Calculated properties

glassy InGaZnO4, H atom (of a hydroxyl; nearest O at 0.963 and 2.54 Å; its O has In at 2.12 Å (which has 6 O), In at 2.13 Å (6 O)) at interstitial H (charge +1; as a hydroxyl; nearest metals In at 2.6 Å, In at 2.7 Å, Ga at 3.0 Å, Ga at 3.0 Å and Zn at 3.4 Å) / r2SCAN meta-GGA (remark: such values missed their lab check, which had only other elements; a learned potential made the glass) / ²H NMR quadrupolar coupling parameter C_Q: 0.311 MHz / electric field gradient asymmetry parameter: 0.07